{"formula": "tetragonal Hf2Pd", "sg": "I4/mmm, tetragonal", "case": "(103) surface, outermost layer Hf2Pd, subsurface Hf2Pd", "xc": "r2SCAN", "perpendicular relaxation of the outermost hafnium atoms away from the slab's central plane [Å]": -0.01, "perpendicular relaxation of the outermost palladium atoms away from the slab's central plane [Å]": -0.22}
{"formula": "trigonal Ca2MgI6", "sg": "P-31m, trigonal", "xc": "r2SCAN+rVV10", "dNN(Mg–I) [Å]": 2.96, "dNN(Ca–I) [Å]": 3.12}